r2SCAN+rVV10 run on bare Si(001)-(2×1) surface with rebonded SB steps, reaction SiH2(g) → SiH2* (addition to dangling bonds; the Si atom bridges the two sites) at two neighbouring rebonded atoms at a step's foot (bare Si and bare Si), surface cell area 4.73 nm² (remark: a structure isn't fully relaxed; the steps were kept buckled, though a level form with spins is lower in some methods) finished: zero-point correction to the reaction energy (from the separated reactants to the product) = 0.17 eV